{"formula": "TaW2Re", "sg": "F-43m", "xc": "PBE", "calculated energy band gap [eV]": 0.0}
{"formula": "Ba2FeNbO6", "sg": "P4/mmm", "xc": "PBEsol", "S-wave velocity of the polycrystalline material [km s⁻¹]": 3.707, "elastic-constant Debye temperature T_D [K]": 518.1}
{"formula": "zirconium orthogermanate", "sg": "Cmmm", "xc": "GW (G0W0 from PBEsol)", "calculated smallest valence-to-conduction band gap at the same k-point [eV]": 2.898}
{"formula": "SrHF", "sg": "F-43m", "case": "+1.5% biaxial strain in the (001) plane, other dimensions held", "xc": "HSE06@PBE", "calculated smallest valence-to-conduction band gap at the same k-point [eV]": 5.921}